Computed values

L12 scandium trialuminide by r²SCAN -> net magnetic moment μ 0.00 μB per atom
tetragonal Ag2CdSiSe4 in I-42m by r²SCAN -> net magnetic moment μ 0.00 μB per atom